First-principles data

When the reaction Ru(C2H5)Cp(CO)2* + H* → Ru(C2H5)(CO)2* + CpH* on Ru(0001) is calculated with RPBE//rev-vdW-DF2 (remark: only an estimate, as no saddle converged), the ΔE‡ from the separately adsorbed reactants is 1.33 eV.
We ran r²SCAN+rVV10//rev-vdW-DF2 on cyclo[CH(O)CHCHCHCH]_ad + O_ad → cyclo[CCHCH(O)CHCH]_ad + OH_ad on the (321) surface of Mo (remark: the same calculation in rev-vdW-DF2 missed its lab check) and found that its ΔE‡ from the separately adsorbed reactants is 1.57 eV.
We ran optB88-vdW//rev-vdW-DF2 on the reaction Rh(EtCp)(CO)2* + O* → Rh(cyclo[C(CHCH3)CHCHCHCH])(CO)2* + OH* on Rh(111) (remark: the same calculation in rev-vdW-DF2 missed its lab check; the barrier may be too low, as DFT didn't follow the whole path) and found that its ΔE‡ from the separately adsorbed reactants is 0.96 eV.
We ran RPBE//rev-vdW-DF2 on *CH2CHC(O)CHCCC + *O → *CH2CC(O)CHCCC + *OH on Ir(211) (remark: the barrier may be far too high, as the path may not begin at the reactant's lowest pose) and found that its ΔE‡ from the separately adsorbed reactants is 2.07 eV.